Task: estimate the r2SCAN+rVV10 with HSE06 band edges result for I replacing Se in Ba2TeSe2 (I4/mmm, no. 139) (in the growth that favours it most).
Answer: defect formation energy E^f for a mid-gap Fermi level 1.21 eV

Q: What does r2SCAN+rVV10 with HSE06 band edges give for C replacing As in chalcopyrite In0.5Ga0.5As (in the growth that favours it most)?
A: The defect formation energy E^f for a mid-gap Fermi level is 2.14 eV.

Task: estimate the r2SCAN with HSE06 band edges result for N replacing O in Mo2O4(P2O7) (Pnma, no. 62) (site 4c at 0.41 0.25 0.86, in the growth that favours it most).
Answer: defect formation energy E^f for a mid-gap Fermi level 4.41 eV

Q: What does r2SCAN with HSE06 band edges give for a H interstitial in calcite-type scandium orthoborate (in the growth that favours it most)?
A: The defect formation energy E^f for a mid-gap Fermi level is 1.26 eV.

Task: estimate the r2SCAN with HSE06 band edges result for an Ag-on-Ta antisite in AgTaS3 (Cmcm, no. 63) (in the growth that favours it most) (remark: further charges may be stable).
Answer: defect formation energy E^f for a mid-gap Fermi level 2.91 eV

Task: estimate the r2SCAN with HSE06 band edges result for Al on Zr's site in Fr2ZrW3O12 (C2) (in the growth that favours it most) (remark: further charges may be stable).
Answer: defect formation energy E^f for a mid-gap Fermi level 0.86 eV

Task: estimate the r2SCAN+rVV10 with HSE06 band edges result for O replacing Sb in ordered Ga0.75Al0.25Sb (P-43m, no. 215) (in the growth that favours it most) (remark: further charges may be stable).
Answer: defect formation energy E^f for a mid-gap Fermi level 4.22 eV

Task: estimate the r2SCAN+rVV10 with HSE06 band edges result for a Ga-on-Mg antisite in AgMgGaSe3 (Cm, no. 8) (in the growth that favours it most).
Answer: defect formation energy E^f for a mid-gap Fermi level 0.20 eV

Task: estimate the r2SCAN+rVV10 with HSE06 band edges result for Al replacing Zn in Ba2ZnBi2 (Ibam, no. 72) (in the growth that favours it most).
Answer: defect formation energy E^f for a mid-gap Fermi level 0.28 eV

Q: What does r2SCAN+rVV10 with HSE06 band edges give for Al replacing Zr in 1T-zirconium disulphide (in the growth that favours it most) (remark: further charges may be stable)?
A: The defect formation energy E^f for a mid-gap Fermi level is 1.06 eV.

Task: estimate the r2SCAN with HSE06 band edges result for K replacing Ba in BaSn(PO4)2 (C2/m, no. 12) (in the growth that favours it most) (remark: further charges may be stable).
Answer: defect formation energy E^f for a mid-gap Fermi level -0.12 eV

Task: estimate the r2SCAN+rVV10 with HSE06 band edges result for Fe replacing Si in SiSeS (Cmmm, no. 65) (in the growth that favours it most) (remark: further charges may be stable).
Answer: defect formation energy E^f for a mid-gap Fermi level 0.85 eV

Q: What does r2SCAN+rVV10 with HSE06 band edges give for Co on Ga's site in GaAlSb2 (P-4m2) (in the growth that favours it most)?
A: The defect formation energy E^f for a mid-gap Fermi level is 1.55 eV.

Q: What does r2SCAN with HSE06 band edges give for Ge on As's site in CaCuAs (P63/mmc) (in the growth that favours it most)?
A: The defect formation energy E^f for a mid-gap Fermi level is -0.29 eV.

Q: What does r2SCAN with HSE06 band edges give for N replacing O in Ba4PtTi2O10 (Cmce, no. 64) (site 16g at 0.23 0.11 0.96, in the growth that favours it most)?
A: The defect formation energy E^f for a mid-gap Fermi level is 3.67 eV.

Task: estimate the r2SCAN with HSE06 band edges result for Li replacing Mg in Cu2MgSiSe2S2 (Fmm2, no. 42) (in the growth that favours it most).
Answer: defect formation energy E^f for a mid-gap Fermi level -0.42 eV